Calculated properties

[LDA] Pb2Bi2S5, 2D form, bilayer, 0° twist, S atop Bi: calculated direct band gap = 0.773 eV
[N12-SX] BSe, 2D form: calculated direct band gap = 4.332 eV
[HSE06+D3] Mg2Ga2S5, 2D form, bilayer, 0° twist, S over deeper-lying S: calculated direct band gap = 2.470 eV, interlayer binding energy Eb of the two sheets = 0.212 J/m2
[HSE06+D3] PbZnSeTe, 2D form: calculated direct band gap = 1.957 eV
[rVV10] SrH2S2, sheet, two layers, turned 180°, H over H: calculated direct band gap = 3.415 eV
[HSE] PbAt2, 2D form, bilayer, 0° twist, At atop Pb: calculated direct band gap = 2.569 eV
[N12-SX] Sc2Se3, 2D form, bilayer, 0° twist, Se over deeper-lying Se: calculated direct band gap = 2.864 eV
[r2SCAN+rVV10] Ca2In2S5, 2D form: calculated direct band gap = 1.358 eV
[r2SCAN+D3(BJ)] GaSe, 2D form, bilayer, one layer rotated by 180°, Se over deeper-lying Se: calculated direct band gap = 1.909 eV
[HSE06+D3] NbS2H, sheet, two layers, turned 180°, S over Nb: calculated direct band gap = 3.027 eV, interlayer binding energy Eb of the two sheets = 0.310 J/m2
[r2SCAN+D4] Po2Bi2S, 2D form, bilayer, 180° twist, Po on top of Po: calculated direct band gap = 0.939 eV
[sX-LDA] SnAt2, 2D form, double layer, interlayer rotation 180°, At at the Sn top site: calculated direct band gap = 1.979 eV
[HSE06+D3] Sb2S2Te, 2D form, bilayer, 0° twist, S atop Sb: calculated direct band gap = 1.516 eV, interlayer binding energy Eb of the two sheets = 0.207 J/m2
[r²SCAN] CaMgSbI, 2D form, double layer, interlayer rotation 180°, I at the Ca top site: calculated direct band gap = 2.603 eV
[HSE06+D3(BJ)] ZnSnO3, sheet, two layers, parallel, O over Zn: calculated direct band gap = 0.273 eV
[HSE06+D3] GaTeSiAs, sheet, two layers, turned 180°, Te over As: calculated direct band gap = 1.482 eV, interlayer binding energy Eb of the two sheets = 0.141 J/m2
[LDA] LaFI2, sheet, two layers, parallel, I over I: calculated direct band gap = 2.734 eV
[HSE06+D3] SiP, sheet, two layers, parallel, P over P: calculated direct band gap = 2.788 eV, interlayer binding energy Eb of the two sheets = 0.153 J/m2
[HISS+SOC] LuOBr, 2D form, bilayer, 0° twist, Br atop Lu: calculated direct band gap = 5.546 eV